Computed values

Crystal & Case & Functional & Remark & Result \\
\hline
OH-terminated amorphous HfO₂ (6.7 OH nm⁻²) & reaction O-[C3H9Si]* + Hf(NO3)4 → O-Hf(NO3)3* + [C3H9Si]NO3 at a full inhibitor layer of (dimethylamino)trimethylsilane (bound by SiMe3(NMe2) + H* → SiC3H9* + C2H7N; 2.5 per nm²), slab cell with a surface area of 1.19 nm² & optB88-vdW//r²SCAN+rVV10 & not checked against measurements; one patch of a glass that a learned potential made & transition-state energy (relative to the separated reactants) 0.96 eV; activation barrier (from the adsorbed state) 1.81 eV; reaction energy (from the separated reactants to the adsorbed products) -0.33 eV; reaction energy (from the separated reactants to the separated products) -0.72 eV \\
clean W(110) surface & reaction [C6H5O]* + MoCl5 → Cl* + [C6H5O]MoCl4* at a full inhibitor layer of phenol (bound by phenol → C6H5O* + ½ H2; 2.7 per nm²), slab cell with a surface area of 1.48 nm² & r²SCAN+rVV10 & not checked against measurements & transition-state energy (relative to the separated reactants) -2.22 eV; reaction energy (from the separated reactants to the adsorbed products) -3.68 eV \\